{"compound": "Fe2GaSi", "space_group": "No. 221", "method": "DFT (r2SCAN)", "compression modulus [GPa]": 237}
{"compound": "TiNb6Mo5", "space_group": "Cmmm", "method": "DFT (r2SCAN)", "ε2^inter(0.5 eV)": 139, "ε2^inter(0.75 eV)": 81, "ε2^inter(1 eV)": 37, "ε2^inter(1.25 eV)": 27, "ε2^inter(1.5 eV)": 24, "ε2^inter(2 eV)": 23}
{"compound": "Mg12ZnGa3", "space_group": "No. 123", "method": "DFT (r2SCAN)", "compression modulus [GPa]": 47}
{"compound": "Sr2Pt4SnGe3", "space_group": "P-4m2", "method": "DFT (r2SCAN)", "mean atomic volume [Å³/atom]": 20.5}
{"compound": "CdCl2-type MgCl2", "measured": "band gap = 9.2 eV", "method": "DFT (r2SCAN)", "r²SCAN energy gap without spin-orbit interaction [eV]": 6.43}
{"compound": "La2CuInS5", "space_group": "Cmc21", "method": "hybrid DFT (HSE06)", "theoretical Eg^dir [eV]": 1.06, "theoretical E_gap with SO coupling [eV]": 1.06}
{"compound": "NbSb", "space_group": "No. 198", "method": "DFT (r2SCAN)", "wavelength of the dip in R(λ) [nm]": 420, "reflectivity at the dip wavelength [%]": 43}
{"compound": "Zr2NbPt", "space_group": "No. 40", "method": "DFT (r2SCAN)", "main component Vzz of the EFG tensor at Nb [×10²¹ V/m²]": 10.9, "quadrupole asymmetry parameter for niobium": 0.15, "size of the Nb NMR quadrupolar coupling CQ [MHz]": 84.0, "frequency of the uppermost Nb NQR line [MHz]": 14.0}
{"compound": "CaAl", "space_group": "No. 59", "method": "DFT (r2SCAN)", "Fermi-level density of states [per eV per atom]": 0.46}
{"compound": "LaNb2N3", "space_group": "No. 71", "method": "DFT (r2SCAN)", "main component Vzz of the EFG tensor at La [×10²¹ V/m²]": 4.84, "quadrupole asymmetry parameter for lanthanum": 0.47, "size of the La NMR quadrupolar coupling CQ [MHz]": 24.1, "frequency of the uppermost La NQR line [MHz]": 5.05, "main component Vzz of the EFG tensor at Nb [×10²¹ V/m²]": 9.19, "quadrupole asymmetry parameter for niobium": 0.11}
{"compound": "Ba2SmOsO6", "space_group": "No. 225", "method": "DFT (r2SCAN)", "average on-site plus induced spin moment μs per Os [μB]": 2.85}
{"compound": "P2Se", "space_group": "P21/m", "method": "r2SCAN+rVV10", "in-plane electron effective mass [m_e]": 0.21, "density of states effective mass for electrons [m_e]": 0.79, "300 K effective density of conduction-band states NC [per cm³]": 1.8e+19, "energy offset of the second conduction band from the first [eV]": 0.34, "hole eff. mass [m_e]": 0.39, "in-plane hole effective mass [m_e]": 0.54}
{"compound": "KNaMoF6", "space_group": "No. 163", "method": "r2SCAN+U", "theoretical Eg^dir [eV]": 1.95}
{"compound": "SrPd2In3", "space_group": "No. 63", "method": "DFT (r2SCAN)", "unscreened plasma frequency [eV]": 4.37, "rms Fermi velocity ⟨v_F²⟩^(1/2) [×10⁵ m/s]": 6.33, "figure of merit ρ0λ [×10⁻¹⁶ Ω m²]": 17.4, "minimum plasma frequency [eV]": 3.52, "maximum plasma frequency [eV]": 4.81, "ρ0λ along the best axis [×10⁻¹⁶ Ω m²]": 14.7}
{"compound": "CaPbSiO5", "space_group": "No. 15", "method": "DFT (r2SCAN)", "formation energy from the elements [eV atom⁻¹]": -2.38}
{"compound": "CaVTeO6", "space_group": "No. 163", "method": "DFT (r2SCAN)", "density of states effective mass for electrons [m_e]": 9.1, "300 K effective density of conduction-band states NC [per cm³]": 6.9e+20, "energy of the next same-spin conduction band above the lowest conduction band [eV]": 0.00, "hole eff. mass [m_e]": 16, "hole density-of-states effective mass [m_e]": 11, "NV (300 K) [per cm³]": 9.2e+20}
{"compound": "Zr2Co3Al", "space_group": "No. 194", "method": "DFT (r2SCAN)", "magnetic polarization J [T]": 0.14, "spin polarisation P(EF) [%]": -9}
{"compound": "FeNiCu2", "space_group": "Pmm2", "method": "DFT (r2SCAN)", "mean atomic volume [Å³/atom]": 11.4}
{"compound": "MnFe2", "space_group": "I41/amd", "method": "DFT (r2SCAN)", "L* (CIELAB colour)": 82, "a* value": -1, "CIELAB b*": 6, "chroma C*": 7}
{"compound": "Tb3Rh3Ga8", "space_group": "No. 71", "method": "DFT (r2SCAN)", "compression modulus [GPa]": 105}
{"compound": "Ti3Rh2Zn", "space_group": "No. 164", "method": "DFT (r2SCAN)", "Ti 3d electron count per atom (filled states)": 2.9, "occupied Ti 3d band center relative to the Fermi level [eV]": -2.13, "Rh 4d electron count per atom (filled states)": 8.3, "occupied Rh 4d band center relative to the Fermi level [eV]": -3.35, "Zn 3d electron count per atom (filled states)": 9.9, "occupied Zn 3d band center relative to the Fermi level [eV]": -7.52}
{"compound": "RhIrBr6", "space_group": "C2", "method": "r2SCAN + spin-orbit coupling", "spin-orbit-induced spin splitting in the valence band [meV]": 65, "k-linear spin-splitting coefficient of the valence band [eV Å]": 0.35, "CB spin splitting [meV]": 24}
{"compound": "MoRu2Zn", "space_group": "No. 225", "method": "DFT (r2SCAN)", "reflectivity at 450 nm [%]": 69, "reflectivity at 550 nm [%]": 66, "reflectivity at 633 nm [%]": 63, "reflectivity at 650 nm [%]": 63}
{"compound": "RbNaAu2Se2", "space_group": "Amm2", "method": "r2SCAN+rVV10", "average electron effective mass [m_e]": 0.40}